Calculated properties

Zr-substituted InP (F-43m, 3.12% Zr occupancy on the In site, 6.1×10²⁰ cm⁻³), periodic array of neutral dopants, at the undoped r2SCAN+rVV10 lattice, site symmetry -42m, no spin-orbit coupling by LAK on r²SCAN geometries (remark: not checked against measurements; another form is close in energy, and other methods may prefer it) → mean energy of the minority-spin Zr d level in the conduction band (above the valence band edge) 2.49 eV, bottom of the minority-spin Zr d level in the conduction band (above the valence band edge) 2.16 eV, top of the minority-spin Zr d level in the conduction band (above the valence band edge) 2.91 eV, filling of the minority-spin Zr d level in the conduction band 0.0 %, share on Zr of the minority-spin Zr d level in the conduction band 44 %
Mo(110) with O occupying threefold hollows at half-monolayer coverage, (2×1), band of the antisymmetric Mo-N stretch of NH bonded to two Mo and N (mixed with the skeletal bend at NH bonded to two Mo and N; one mode per cell) at the reacting site after the step N2H4 → NHNH2* + H* (N2H4 dissociates at a bond to H), 1.1 nm² cell by rev-vdW-DF2 (remark: not checked against measurements; the product may have lower forms) → infrared intensity (per cell, field normal to the surface) 0.0 km/mol
Al1 Co1 (Pm-3m), in tension along [100], other stresses relaxed by r2SCAN (remark: run without spin, though a magnetic state lies lower at the highest stress; past the first instability in r2SCAN) → true tensile stress (at 27.5% tensile strain) 25.1 GPa, true tensile stress (at 30% tensile strain) 27.0 GPa, true tensile stress (at 32.5% tensile strain) 29.3 GPa, true tensile stress (at 35% tensile strain) 31.9 GPa, true tensile stress (at 37.5% tensile strain) 34.6 GPa, true tensile stress (at 40% tensile strain) 37.1 GPa
diamond (C), As at a substitutional site paired with the C self-interstitial, charge +2, C1 but nearly Cs symmetry, local vibrational mode: the highest of 3 found about its light atoms, mainly a stretch of C-C by HSE06 at r²SCAN's lattice → harmonic wavenumber 1870 cm-1
bixbyite In2O3, Mo dopant on an In site paired with H in an interstitial position, on the In site with 6 O neighbours at a mean 2.19 Å, net spin 1 μB at charge +3 and 2 μB at charge +2 by DD-r²SCAN (remark: the pair isn't bound at some charges) → transition level above valence band (+3/+2) 2.29 eV, transition level below conduction band (+3/+2) 1.23 eV
amorphous gallium zinc oxide with an atomic Ga:Zn ratio of 1:1, Zn atom (bonded to 5 O; 3.00 Å from the defect) at interstitial H (charge -1; as H on metal; nearest metals Ga at 1.6 Å, Ga at 2.5 Å, Zn at 2.7 Å, Ga at 2.8 Å and Zn at 3.0 Å) by LAK on r²SCAN geometries (remark: such values missed their lab check; a learned potential made the glass; usually not the lowest form at this charge; includes a lasting rearrangement of the glass) → quadrupole coupling C_Q of ⁶⁷Zn -19.0 MHz
Ni3Al (Pm-3m), N migration by the interstitial mechanism, under 1 bar of N2, as if the solution stayed dilute and no compound formed by RPBE + harmonic transition-state theory on rescaled r²SCAN geometries and vibrations (remark: not checked against measurements; run without spin, though r2SCAN would give the crystal moments) → log10 of the permeability in atoms/(m s) (100 °C) -11.9, log10 of the permeability in atoms/(m s) (400 °C) 1.6, log10 of the permeability in atoms/(m s) (800 °C) 8.0
F at a subsurface interstitial site of Sc-terminated ScSi(010), axes c < a < b, the most weakly bound atom of an adsorbed layer of 5.2 F atoms/nm² (3 per cell), with the others left on the surface, most stable site up to 2.15 Å deep by r²SCAN+rVV10 on rescaled rev-vdW-DF2 geometries (remark: the same calculation in rev-vdW-DF2 missed its lab check on pure metals) → energy relative to F on the surface 2.83 eV
thermal ALD of Rh on Rh(100) from Rh(hfac)(CO)2, then O3, doses: 10 Pa for 2 s then 100 Pa for 10 s, with 5 s purges, hfac: hexafluoroacetylacetonate by a mean-field microkinetic model on r²SCAN+rVV10//rev-vdW-DF2 (worse than guessing on published processes) (remark: this model missed its lab check; depends on steps whose barriers are unknown; the model has no sink for the precursor's carbon, so any that stays limits growth; saturation is unsure, as dense layers rebuild the surface; no growth of Rh, with solid RhO2 favoured; that may be false, as this functional puts deposition too far uphill) → net Rh growth per cycle (100 °C) 0.00 atoms/nm²
reaction CoO(EtCp)* → Co(EtCp)* + O* on Co(0001) by RPBE//rev-vdW-DF2 → activation barrier from the adsorbed reactant 0.49 eV
beta-Ga2O3, P dopant on an O site, on the O site with 4 Ga neighbours at a mean 2.01 Å, and after taking an electron on the O site with 3 Ga neighbours at a mean 1.87 Å, net spin 0 μB at charge +7 and 1 μB at charge +6 by HISS (remark: it has rearranged away from the named sites; the same atoms are lower as another defect; one charge is never the lowest (negative U); an unsure charge correction; one vibration describes it poorly; the host also self-traps holes; from an extrapolated curve; such barriers missed their lab check, and real ones can be far lower) → Marcus capture barrier (hole capture at charge +6) 0.02 eV
β-Si3N4(0001) with NH2 and NH coverages of 6.0 and 6.0 nm⁻², band of the rock of CH2 bonded to C and Ru (mixed with the rock of CH3 bonded to C; twist of CH2 bonded to C and Ru; one mode per cell) at the reacting site after the step Ru(dmbd)(CO)3 → Ru(dmbd)(CO)2* + CO (dmbd = 2,3-dimethylbutadiene), 1.5 nm² cell by PBEsol (remark: such values missed their lab check in r2SCAN+rVV10; the product may have lower forms) → harmonic wavenumber 1159 cm-1
Ru(0001)-(2×2) with 0.25 ML of O in hcp sites, N atom (bonded to H, C and Si; donating an H bond to O; one of 2 alike) of intact adsorbed SiH2(NHtBu)2, coverage 0.57 per nm² by r²SCAN+rVV10 (remark: at best metastable, as a reacted form is lower) → bond length N-H 1.01 Å, bond length N-C 1.48 Å, bond length N-Si 1.69 Å, hydrogen-bond length from H to its acceptor (donated to O) 1.98 Å, height above the adsorbate-free surface's top heavy atom 2.2 Å
Si_2O≡Si• dangling bond with added SH, near the HfSiO4/Si(001) interface, 0.6 Å into the Si from interface 2, the lower (001) face of Si against HfSiO4 by r2SCAN (remark: one site in one model; shallow levels aren't counted; a lower structure may be missing) → stable charge across the gap of Si 0.00 e
Si–N bond cleavage in SiF3-N(CH3)SiH3 (a cluster model of SiCN) by HF together with H3O⁺ in aqueous solution, 3 further explicit waters, etchant at 1 mol/L, its parts already together, associative path by ωB97M-V/SMD//B3LYP-D4 (remark: this method missed its lab check; rough, as its top isn't a saddle; ωB97M-V's Si-N barriers are far below those from measured etch rates) → gas-phase electronic part of the Gibbs energy barrier at 25 °C 27.4 kJ/mol, continuum solvation part of the Gibbs energy barrier at 25 °C 49.9 kJ/mol, zero-point part of the Gibbs energy barrier at 25 °C -14.1 kJ/mol, thermal enthalpy part of the Gibbs energy barrier at 25 °C 8.3 kJ/mol, entropic (-TΔS) part of the Gibbs energy barrier at 25 °C -19.9 kJ/mol
amorphous In-Ga-Zn oxide (In:Ga:Zn = 2:3:1), In atom (neighbours O at 2.04, 2.13, 2.18, 2.20, 2.33 and 2.63 Å; nearest metal Ga at 3.21 Å), defect-free, quenched sample 4 by r2SCAN (remark: not checked against measurements; a learned potential made the glass) → initial-state In 1s binding-energy shift (relative to its element's mean in the defect-free film) 0.11 eV
Ge(100)-(2×1), with one H on each dimer atom, after replacing 4.7 H per nm² by F, 1.28 nm² cell by HSE06//r²SCAN+rVV10 (remark: r2SCAN+rVV10 missed its lab check on level shifts) → highest occupied level of the slab's upper half (relative to vacuum) -6.92 eV, lowest unoccupied level of the slab's upper half (relative to vacuum) -5.20 eV
hydroxylated monoclinic HfO2(-111), with 2.3 terminal OH and 2.3 bridging OH per nm², band of the O-H stretch of hydrogen-bonded OH bonded to two Hf (the lower in wavenumber of 2 such; one mode per cell) at the reacting site after the step O-H* + Si2Cl6 → O-Si(SiCl3)Cl2* + HCl (SiCl3 = trichlorosilyl), 1.3 nm² cell by r²SCAN+rVV10 (remark: the product may have lower forms) → mean length of the stretching bonds 0.990 Å, Cartesian force constant between the bond's two atoms (along the bond) 36.6 eV/Å², hydrogen-bond length from H to O 1.78 Å
a single Au adatom at an A step (with a square microfacet) of Re(0001) by r²SCAN+rVV10 (remark: this method missed its lab check on barriers) → hopping barrier on the upper terrace 0.208 eV, hopping barrier along the step's foot 0.539 eV, barrier for descending the step by a hop, from its upper edge 0.179 eV, Ehrlich-Schwoebel barrier by a hop (descent saddle less terrace saddle) -0.106 eV
rearranged form of fluorinated hexagonal La2O3(0001), with F, after adsorbing 5.0 HF per nm², removal of one surface atom as H2O(g), 1.20 nm² cell by r²SCAN+rVV10 (remark: not checked against measurements; a rebuilt layer, which a real surface needn't reach; an upper bound) → removal energy (at the easiest site found, with any ligands taken from the surface) 1.51 eV
O-site N near the a-Al2O3/a-InGa3Zn2O8 interface, 0.7 Å into the amorphous Al2O3 from interface 1, at a site bonded to 3 Al by HSE06 (remark: one site in one model; includes a wider rearrangement of the stack; not converged with the cell's size; this method missed its lab check) → transition level above valence band of amorphous InGa3Zn2O8 (+1/0) 1.98 eV, transition level below conduction band of amorphous InGa3Zn2O8 (+1/0) 0.88 eV, transition level above valence band of amorphous Al2O3 (+1/0) 1.71 eV, transition level below conduction band of amorphous Al2O3 (+1/0) 3.73 eV
surface-fluorinated monoclinic HfO2(-111) (F coverage: 18.3 atoms/nm²), reaction Hf* + 4 F* + 2 Hacnac(g) → Hf vacancy + HfF2(acnac)2(g) + 2 HF(g) (acnac = 4-iminopent-2-en-2-olate) at a top Hf atom (originally bonded to 6 F; already out on the surface, 6.3 Å from its lattice site), in a rebuilt form of the surface, 1.31 nm² cell by RPBE//r²SCAN+rVV10 (remark: r2SCAN+rVV10 missed its lab check on which materials etch; the surface has many rebuilt forms, and lower ones may exist; the surface is metastable, as it has a lower form) → overall reaction energy per atom removed 1.38 eV
oxidative addition reaction MoI4 + HI → MoHI5 in the gas phase by ωB97X-D3(BJ) → I-H distance (broken bond, in the product) 2.32 Å, I-H Mayer bond order (broken bond, in the product) 0.05, Mo-I distance (new bond in the product) 2.66 Å, Mo-I Mayer bond order (new bond in the product) 1.15, Mo-H distance (new bond in the product) 1.63 Å, Mo-H Mayer bond order (new bond in the product) 0.75
V_O–H complex near the o-Hf0.5Zr0.5O2(100)/a-SiO2 interface, 5.7 Å into the amorphous SiO2 from interface 1 by TASK (remark: one site in one model; the passivant doesn't stay bonded at the defect; includes a wider rearrangement of the stack; the same calculation in HSE06 missed its lab check) → transition level above valence band of orthorhombic Hf0.5Zr0.5O2 (+3/+1) 1.67 eV